Computed values

## CrBa₂O₃F (P4/nmm, #129), (1 0 0) face, 7.9 Å thick film
PBEsol results
maximum spin magnetic moment on a single atom: 2.334 Bohr magnetons

## ZnCr2Se4 (Fd-3m)
LDA results
maximum spin magnetic moment on a single atom: 2.862 Bohr magnetons
expt.: ordered moment = 3 μB (for Cr, 4.2 K)